Calculations on a neutral lattice vacancy (site 3 of 4) in M-carbon (C) (relative to the pure elements, supercell of 32 atoms) with GGA-PBEsol yield an E_form of 5.88 eV.

Calculations on a neutral Te vacancy in CdSnSeTe (R3m) (28-atom cell, from the pure elements) with optB88-vdW (remark: doubtful: it includes the strain energy of another functional's geometry) yield an E_form of 1.44 eV.

With HSE06+D3(BJ), we obtain for a neutral Te-on-Se antisite defect (site 2 of 3) in ordered GaTe0.125Se0.375S0.5 (Pm) (relative to the pure elements, supercell of 32 atoms) (remark: doubtful: it includes the strain energy of another functional's geometry) an E_form of 0.65 eV.

Calculations on a neutral Co-on-Ru antisite defect (site 3 of 4) in Ru6CoCuAl8 (P4/mmm) (relative to the pure elements, supercell of 32 atoms) with GGA-PBEsol yield an E_form of 0.11 eV.

With LDA, we obtain for a neutral Hg-on-Se antisite defect in ordered Cd0.75Hg0.25S0.75Se0.25 (Amm2) (relative to the pure elements, supercell of 32 atoms) (remark: doubtful: it includes the strain energy of another functional's geometry) an E_form of 3.17 eV.

Calculations on a neutral vacant In site (next to 1 N) in In4NP3 (Pmm2) (relative to the pure elements, supercell of 32 atoms) with LDA (remark: doubtful: it includes the strain energy of another functional's geometry) yield an E_form of 4.50 eV.

With GGA-PBEsol, we obtain for a neutral Cu-on-Ge antisite (site 1 of 3) in Ca2Cu3AlGe4 (P-4m2) (30-atom cell, from the pure elements) an E_form of 0.50 eV.

Calculations on a neutral vacant Cu site (9-fold site) in MgLaCu (P-62m) (relative to the pure elements, supercell of 27 atoms) with GGA-PBEsol yield an E_form of 0.70 eV.

Calculations on a neutral vacant Pt site (4-fold site) in La3Pt4Ge2Si2 (Immm) (relative to the pure elements, supercell of 33 atoms) with SOGGA11 (remark: doubtful: it includes the strain energy of another functional's geometry) yield an E_form of 1.50 eV.

Calculations on a neutral vacant Ba site (next to 6 Au and 6 P) in Ba3Au2Zn2P4 (P-3m1) (relative to the pure elements, supercell of 33 atoms) with GGA-PBEsol yield an E_form of 3.29 eV.

Calculations on a neutral vacant I site (next to 6 Cs) in Cs3MnI5 (I4/mcm) (relative to the pure elements, supercell of 36 atoms) with GGA-PBEsol yield an E_form of 2.54 eV.

Calculations on a neutral vacant P site in KInP (C2/m) (relative to the pure elements, supercell of 36 atoms) with r²SCAN+D4 (remark: doubtful: it includes the strain energy of another functional's geometry) yield an E_form of 2.17 eV.

With PET-MAD-S 1.6 (machine-learned potential), we obtain for a neutral Rh vacancy (site 3 of 3) in La2IrRh3Ga4 (P-4m2) (30-atom cell, from the pure elements) an E_form of 1.64 eV.

With r²SCAN, we obtain for a neutral Y-on-Al antisite defect in YSc4AlN6 (P3m1) (relative to the pure elements, supercell of 48 atoms) an E_form of -0.35 eV.

Calculations on a neutral La-on-Ag antisite defect in La2AgSi (P21/m) (relative to the pure elements, supercell of 32 atoms) with TM (remark: doubtful: it includes the strain energy of another functional's geometry) yield an E_form of 0.41 eV.

Calculations on neutral interstitial Hg in Ca2HgBr6 (C2/m) (relative to the pure elements, supercell of 27 atoms) with PET-OMat-S+D3(BJ) (machine-learned potential) yield an E_form of 0.91 eV.

With HSE, we obtain for a neutral Si interstitial in Sr2Pt4Al3Si (C222) (30-atom cell, from the pure elements) (remark: doubtful: it includes the strain energy of another functional's geometry) an E_form of 1.78 eV.

Calculations on a neutral N-on-P antisite in Al5NP4 (I-4) (30-atom cell, from the pure elements) with MACE-MPA-0+D3(BJ) (machine-learned potential) yield an E_form of -0.72 eV.

With AM05, we obtain for a neutral Au-on-In antisite in Ti2Pd2Au2InAl (P-4m2) (32-atom cell, from the pure elements) (remark: doubtful: it includes the strain energy of another functional's geometry) an E_form of 0.34 eV.

Calculations on a neutral S-on-Se antisite (site 4 of 5) in Pt5S4Se5Te (P3m1) (45-atom cell, from the pure elements) with rVV10 yield an E_form of -0.16 eV.

With GGA-PBEsol, we obtain for a neutral Y-on-Al antisite defect (11-fold site) in YRhAl5 (P4/mmm) (relative to the pure elements, supercell of 56 atoms) (remark: doubtful) an E_form of 1.44 eV.

Calculations on a neutral vacant Zn site in Cu4ZnAl3 (Pmma) (relative to the pure elements, supercell of 32 atoms) with LDA (remark: doubtful: it includes the strain energy of another functional's geometry) yield an E_form of 1.09 eV.

Calculations on a neutral C-on-Zn antisite defect in Nb4AuZnC2 (P-6m2) (relative to the pure elements, supercell of 32 atoms) with r²SCAN yield an E_form of 2.98 eV.

Calculations on a neutral Ni vacancy in NiAuIn4 (P4/mmm) (24-atom cell, from the pure elements) with HSE (remark: doubtful: it includes the strain energy of another functional's geometry) yield an E_form of 1.13 eV.

With r²SCAN+SOC, we obtain for a neutral Hf-on-Nb antisite defect (site 2 of 5) in HfNb11 (C2/m) (36-atom simulation cell, Nb-rich chemical potentials) (remark: doubtful: it includes the strain energy of another functional's geometry) an E_form of -0.05 eV.

With PET-OMat-S (machine-learned potential), we obtain for a neutral vacant Ta site (site 2 of 3) in Hf2Ta3VC6 (P3m1) (relative to the pure elements, supercell of 48 atoms) an E_form of 5.03 eV.

With GGA-PBEsol, we obtain for neutral H at an interstitial site in Sc4BiSe3 (Pmmm) (relative to the pure elements, supercell of 32 atoms) an E_form of 0.12 eV.

Calculations on a neutral Rh-on-Ta antisite defect (next to 8 Rh and 4 Ta) in Ta3IrRh2 (P4/mmm) (relative to the pure elements, supercell of 24 atoms) with r²SCAN+SOC (remark: doubtful: it includes the strain energy of another functional's geometry) yield an E_form of -0.20 eV.

Calculations on a neutral vacant Si site (next to 1 Ge, 1 Si and 2 Sn) in Sn3Ge3Si (Cm) (relative to the pure elements, supercell of 42 atoms) with HSE (remark: doubtful: it includes the strain energy of another functional's geometry) yield an E_form of 2.21 eV.

Calculations on neutral interstitial Cu in CuMnTe2 (P-4m2) (relative to the pure elements, supercell of 32 atoms) with LDA (remark: doubtful: it includes the strain energy of another functional's geometry) yield an E_form of -0.10 eV.

Calculations on a neutral Cu-on-Ga antisite defect in CuGaSnSe4 (I-4) (relative to the pure elements, supercell of 35 atoms) with GGA-PBEsol (remark: doubtful) yield an E_form of 1.58 eV.

Calculations on a neutral vacant Zn site in Hf3Co2Zn3 (P31m) (relative to the pure elements, supercell of 24 atoms) with r²SCAN yield an E_form of 1.76 eV.